Simulation summary

MgSnPAs [I212121, orthorhombic] by GGA-PBEsol => calculated band gap 0.86 eV
Ta2Sn3Te10 [P-3m1] by rev-vdW-DF2 => density of states within about 0.4 eV of the Fermi level 0.645 states/eV per atom
Sr2Ca2AsBiO [I4mm, tetragonal] by DD-r2SCANH => calculated band gap 1.75 eV
Ta-Ti-V-Fe compound Ta4TiV3Fe4 [P2/m, monoclinic] by r²SCAN => elastic Debye temperature 386.4 K
Hf-V-In compound Hf2VIn [P4/mmm, tetragonal], -0.5% biaxial strain in the (001) plane by r²SCAN => reflectance at 589 nm 49.07 %, refractive index at 589 nm 4.218, extinction coefficient at 589 nm 2.429, refractive index at 193 nm 1.076, extinction coefficient at 193 nm 2.086
Cu-Y compound CuY [Pm-3m, cubic] by PET-OMat-S (machine-learned potential) => volume 20.9 Å³ per atom
ordered Mo0.5W0.5Pt3Ge4 [R3, rhombohedral] by r²SCAN => density 13.40 g/cm³, mean distance to the nearest neighbour 2.581 Å, lattice constant a 7.187 Å, lattice constant c 16.88 Å, mean distance from the Pt site to its 13 nearest neighbours 2.892 Å
W-Ni compound WNi [Pmma, orthorhombic] by vdW-DF3-opt1 => density of states within about 0.2 eV of the Fermi level 0.750 states/eV per atom, mean Fermi velocity 3.931 10⁵ m/s
MgBeSi2As4 [I-4, tetragonal], -2% biaxial strain in the (001) plane by HSE => calculated smallest direct gap 1.813 eV, hole mass (harmonic mean over directions) 0.270 m_e, energy relative to the unstrained cell 6.483 meV/atom, mean in-plane stress, positive in tension -2.497 GPa
YScN2 (yttrium scandium nitride) [C2/m, monoclinic], -1.5% uniaxial strain along [010] by r²SCAN => volume 13.0 Å³ per atom
Ta2NbWSe8 [Pmm2], +3% biaxial strain in the (010) plane by r2SCAN+rVV10 => volume 23.2 Å³ per atom
Sr2PdPtAu2Al4 [Amm2, orthorhombic], on the lattice of Ca2PdPtAu2Al4 by HSE => calculated band gap 0.00 eV